Computed values

PBEsol run on SnPbAg2S2Se2 (C2, No. 5) finished: calculated band gap = 0.49 eV
HSEsol run on Ru3Zn2Si (P2/m) finished: calculated band gap = 0.00 eV
MS2 run on In3Ir2Sc3 (P-62m, No. 189) finished: calculated band gap = 0.00 eV
DSH run on MgBaO2 (P3_121, No. 152) finished: calculated band gap = 6.28 eV